Calculated properties

Fe3Ge (space group Pm-3m), (111) surface, 4.2 Å film by PBEsol → net magnetic moment μ 1.70 μB per atom
Mg<sub>2</sub>Si (space group Pnma, No. 62), Mg-site Ca (Ca<sub>Mg</sub>) (13-fold site), 1 in 32 by r²SCAN+SOC → electronic DOS in a window of about ±0.4 eV centered on the Fermi energy 0.163 states/eV per atom
MgBeHg<sub>6</sub>S<sub>8</sub> (space group F-43m, No. 216) by HSE06 (remark: doubtful: two programs disagree under PBEsol) → enthalpy of formation -0.46 eV per atom
PdSnSe<sub>4</sub> (space group P2/m, No. 10), free-standing 2D crystal, 1 layer by HSE06+D3(BJ) → ionisation energy 6.20 eV
ordered CuAl<sub>0.5</sub>Ga<sub>0.5</sub>Br<sub>4</sub> (space group C2, No. 5) by PBEsol → average volume per atom 28.8 Å³/atom
Ce<sub>2</sub>Pd<sub>2</sub>Pb(100) (space group P4/mbm, No. 127), 3.9 Å film by r2SCAN → surface energy per unit area 1.32 J m⁻²
RhNi<sub>3</sub>Se<sub>8</sub> (space group P-3m1, No. 164), free-standing 2D crystal, 1 layer by r²SCAN+D3(BJ) → cleaving energy 0.68 J m⁻²
ordered Ag<sub>2</sub>Al<sub>0.5</sub>Ga<sub>0.5</sub> (space group Pm, No. 6) by PET-MAD-S 1.6 (machine-learned potential) → mixing energy relative to Ag<sub>2</sub>Al and Ag<sub>2</sub>Ga in the Cmmm structure 4.025 meV atom⁻¹
HfSnS<sub>4</sub> (space group C2/c, No. 15), free-standing 2D crystal, 1 layer by WC → reciprocal of the direction-averaged inverse hole effective mass 0.383 m₀
IrRhNi<sub>2</sub>Al<sub>4</sub>(110) (space group P4/mmm, No. 123), 10.4 Å film by N12 → electronic DOS in a window of about ±0.2 eV centered on the Fermi energy 0.449 states/eV per atom
LaPdAuSn2 (space group P-1) by r2SCAN → electronic DOS in a window of about ±0.4 eV centered on the Fermi energy 0.412 states/eV per atom
L21 HfPd<sub>2</sub>Al(110), 9.0 Å film by PBEsol → surface energy per unit area 1.67 J m⁻²
SrY<sub>2</sub>F<sub>8</sub>(001) (space group C2, No. 5), 5.1 Å film by PBEsol → ionisation energy 8.25 eV
infinite-layer SrCuO2 (space group P4/mmm), W substituting for Cu, 1 in 8 by r2SCAN → energy of substitution -2.38 eV
Nb<sub>4</sub>Ru<sub>5</sub>Ir (space group P-1, No. 2), neutral Nb vacancy defect (Vac<sub>Nb</sub>) (9-fold site), 30-atom cell by r2SCAN → electronic DOS in a window of about ±0.4 eV centered on the Fermi energy 0.701 states/eV per atom
MgSn<sub>5</sub>Te<sub>6</sub>(010) (space group C2/m, No. 12), 13.2 Å film by r2SCAN → average nearest-neighbor distance 2.956 Å, slab thickness between the outermost nuclei 11.32 Å, minimum nearest-neighbour distance 2.845 Å
BeSnPAs (space group I2<sub>1</sub>2<sub>1</sub>2<sub>1</sub>, No. 24), Sn-site Bi (Bi<sub>Sn</sub>), 1 in 10 by HISS → computed occupied-unoccupied gap 0.563 eV, net spin magnetisation per cell 1 μ_B, largest local spin magnetic moment μ<sub>spin</sub> 0.144 μ_B
ordered In<sub>0.125</sub>Ga<sub>0.5</sub>Al<sub>0.375</sub>Se (space group P3m1, No. 156), Al-site Zn (Zn<sub>Al</sub>) (site 1 of 3), 1 in 12 by r²SCAN+D3(BJ) → cell parameter a 3.791 Å, unit-cell edge length c 32.26 Å, mean dopant-site bond length (CN = 4) 2.450 Å, volumetric strain based on volume per atom -0.641 %
ZrNi3Zn2 (space group P-3m1) by r2SCAN → electronic DOS in a window of about ±0.4 eV centered on the Fermi energy 0.616 states/eV per atom
Mg3Ir2RhSn3 (space group P-62m), neutral Rh-on-Ir antisite, 27-atom cell, from the pure elements by r²SCAN+rVV10 (remark: doubtful: it includes the strain energy of another functional's geometry) → defect formation enthalpy ΔH<sub>f</sub> -0.21 eV
Ba<sub>6</sub>PtS<sub>5</sub> (space group C2/m, No. 12) by HSE06 → cell parameter a 7.852 Å, unit-cell edge length b 13.60 Å, unit-cell edge length c 7.851 Å, mass density 4.955 g/cm3, average nearest-neighbor distance 3.196 Å, conventional-cell β 109.5 °
ordered Hf<sub>0.2</sub>Zr<sub>0.4</sub>Ti<sub>0.4</sub>N (space group Immm, No. 71) by r2SCAN → cell parameter a 3.145 Å, unit-cell edge length b 4.460 Å, unit-cell edge length c 15.73 Å
LaCuNiGe<sub>2</sub> (space group Cmme, No. 67), Ge-site Si (Si<sub>Ge</sub>) (5-fold site), 1 in 12 by HSE06 → electronic DOS in a window of about ±0.4 eV centered on the Fermi energy 0.320 states/eV per atom
MgGeSn<sub>2</sub>O<sub>6</sub> (space group R3, No. 146), Sn-site Bi (Bi<sub>Sn</sub>) (site 1 of 2), 1 in 8 by mBEEF → net spin magnetisation per cell 1 μ_B, largest local spin magnetic moment μ<sub>spin</sub> 0.114 μ_B
RbNa<sub>2</sub>P (space group Pmmn, No. 59) by PBEsol → enthalpy of formation -0.27 eV per atom
NbIr<sub>2</sub>(101) (space group I4<sub>1</sub>/amd, No. 141), 7.7 Å film by PBEsol → surface energy per unit area 3.35 J m⁻²
LaAuIn (space group Pnma) by HSE06 → electronic DOS in a window of about ±0.4 eV centered on the Fermi energy 0.568 states/eV per atom
Ni6AuIn4Bi (space group P-6m2), Pb substituting for In (site 2 of 3), 1 in 12 by vdW-DF (remark: doubtful: it includes the strain energy of another functional's geometry) → energy of substitution 0.52 eV
TiNi4P2 (space group P42/mnm), (001) surface, 8.8 Å film by PBEsol → electronic DOS in a window of about ±0.2 eV centered on the Fermi energy 0.857 states/eV per atom
Ca<sub>2</sub>Y<sub>3</sub>S<sub>6</sub> (space group C2/m, No. 12) by HSE06 (remark: doubtful) → electronic DOS in a window of about ±0.4 eV centered on the Fermi energy 0.216 states/eV per atom
Fr<sub>2</sub>CuF<sub>5</sub> (space group P4/mmm, No. 123) by PBEsol (remark: doubtful) → enthalpy of formation -2.12 eV per atom
SrCF(010) (space group C2/m, No. 12), 4.1 Å film by vdW-DF3-opt1 → ionisation energy 5.03 eV